Computed values

r²SCAN run on Ba2(O2)F2 (C2/m) finished: average volume of barium atoms by Bader partitioning = 24.6 Å^3, average volume of oxygen atoms by Bader partitioning = 14.2 Å^3, average volume of fluorine atoms by Bader partitioning = 16.9 Å^3